Task: estimate the r2SCAN+rVV10 result for the palladium gold fluoride PdAu₂F₈ in No. 12 (remark: has imaginary modes).
Answer: phonon ω_min (imaginary modes negative) -102 cm-1, phonon cutoff frequency 576 cm-1 and maximum longitudinal phonon frequency at the Gamma point 576 cm-1